Q: What does r²SCAN + transition-state theory with r²SCAN vibrations give for the Si self-interstitial in diplatinum silicide (Pt₂Si) (space group No. 139) (remark: this method missed its lab check on diffusion in compounds; a lower path may exist)?
A: The log10 Dd ∥ c (defect diffusivity in cm²/s, T = 300 °C) is -13.9.

Q: What does HSE06 on r²SCAN geometries give for a Zn atom (neighbours O at 2.04, 2.07, 2.23, 2.29 and 2.39 Å; H at 1.71 Å; nearest metal Zn at 2.74 Å; 1.71 Å from the defect) at an O vacancy holding two H (charge 0; as two H on metals; the missing O was bonded to 2 In and 2 Zn; nearest metals Zn at 1.9 Å, In at 2.1 Å, In at 2.2 Å, Zn at 3.0 Å and Zn at 3.3 Å) in amorphous In-Zn oxide (In:Zn = 1:2) (remark: such values missed their lab check; a learned potential made the glass)?
A: The ⁶⁷Zn quadrupole coupling constant (C_Q) is -17.0 MHz and the asymmetry parameter η of the electric field gradient tensor is 0.78.

Task: estimate the RPBE//r²SCAN+rVV10 result for the reaction SiHCl3(g) → SiHCl2* + Cl* (dissociative adsorption) at the two atoms of one dimer (bare Si and bare Si) on otherwise H-covered Si0.25Ge0.75(001)-2×1, strained to the lattice of Si (−3.0%) (2.36 nm² cell) (remark: r2SCAN+rVV10 missed its lab check on barriers; a barrierless path may exist; one random arrangement of the alloy).
Answer: barrier height referenced to the adsorbed state 0.16 eV, transition state energy with respect to the isolated reactants 0.49 eV, barrier for the reverse reaction 1.97 eV and effective energy barrier (largest climb from any state to any later state on the path) 0.49 eV

Task: estimate the LAK on r²SCAN geometries result for an In atom (neighbours O at 2.11, 2.15, 2.21, 2.21 and 2.22 Å; nearest metal Ga at 3.13 Å; 2.25 Å from the defect) at an O vacancy (charge +1; the missing O was bonded to 3 In and 1 Zn; nearest metals In at 2.0 Å, Zn at 2.1 Å, In at 2.3 Å, In at 2.3 Å and In at 3.7 Å) in non-crystalline In–Ga–Zn oxide with [In]:[Ga]:[Zn] = 2:1:1 (remark: a learned potential made the glass; it may ionize in a larger cell; this form is never the stable one in HSE06).
Answer: integrated s spin density within the atom's PAW sphere 0.019 electrons, α minus β p-electron population in the atom's PAW sphere 0.015 electrons and d component of the site-projected spin magnetisation (PAW sphere) 0.004 electrons